Simulation summary

According to r²SCAN, Li3InGeSe5 [Pna21] has a density of 4.02 g/cm³, an energy above competing phases of -2 meV/atom and a cohesive energy of 3.33 eV/atom.

At the r2SCAN+U level, Sn7GeW8O33 [P1] shows a density of 7.40 g/cm³.

At the r2SCAN+rVV10 level, the strontium lanthanum bismuth telluride SrLaBiTe [P4/mmm] shows a density of 6.39 g/cm³, an energy above competing phases of 41 meV/atom and a cohesive energy of 4.44 eV/atom.

At the r2SCAN+rVV10 level, BiSc3Ge6Se12 [C2/m] shows a density of 5.35 g/cm³ and a cohesive energy of 4.07 eV/atom.

According to r²SCAN, the magnesium platinum aluminum oxide MgPtAl2O6 [R3] has a density of 6.45 g/cm³, an energy above competing phases of 51 meV/atom and a cohesive energy of 5.58 eV/atom.

At the r²SCAN level, the calcium iron silicide CaFe2Si2 [I4/mmm] shows a density of 4.37 g/cm³, an energy above competing phases of 33 meV/atom, a cohesive energy of 4.50 eV/atom and a states at Fermi level of 0.37 per eV per atom.

According to r²SCAN, Ca2HfTiO6 [P21/m] has a density of 5.60 g/cm³, an energy above competing phases of 20 meV/atom and a cohesive energy of 6.76 eV/atom.

At the r²SCAN level, W2Se3S [Pnma] shows a density of 8.32 g/cm³, an energy above competing phases of 1 meV/atom and a cohesive energy of 5.10 eV/atom.

At the r²SCAN level, the cesium potassium niobium fluoride Cs2KNbF6 [I4/mmm] shows a density of 4.28 g/cm³, an energy above competing phases of 13 meV/atom and a cohesive energy of 4.45 eV/atom.

At the r²SCAN level, Na3Ge3TaSi2O14 [P1] shows a density of 4.51 g/cm³, an energy above competing phases of 40 meV/atom and a cohesive energy of 5.51 eV/atom.

At the r2SCAN+rVV10 level, the calcium yttrium telluride Ca4YTe5 [I4/mmm] shows a density of 4.73 g/cm³, an energy above competing phases of 15 meV/atom, a cohesive energy of 4.40 eV/atom and a states at Fermi level of 0.19 per eV per atom.

According to r2SCAN+rVV10, the radium tantalum molybdenum arsenide RaTa18Mo16As4 [P4/mmm] has a density of 12.69 g/cm³, an energy above competing phases of 26 meV/atom, a cohesive energy of 6.97 eV/atom and a states at Fermi level of 0.55 per eV per atom.

According to r2SCAN+U, the strontium chromium tungsten oxide Sr2CrWO6 [I4/mmm] has a density of 6.92 g/cm³ and an energy above competing phases of 18 meV/atom.

According to r2SCAN+rVV10, BaHfTeSe2 [Pnma] has a density of 6.90 g/cm³, an energy above competing phases of 27 meV/atom and a cohesive energy of 5.12 eV/atom.

According to r²SCAN, FeSc15O24 [R-3] has a density of 3.92 g/cm³, an energy above competing phases of 10 meV/atom and a cohesive energy of 7.04 eV/atom.

At the r²SCAN level, ThFeAl [P-62m] shows a density of 8.73 g/cm³, an energy above competing phases of 70 meV/atom, a cohesive energy of 4.92 eV/atom and a states at Fermi level of 0.59 per eV per atom.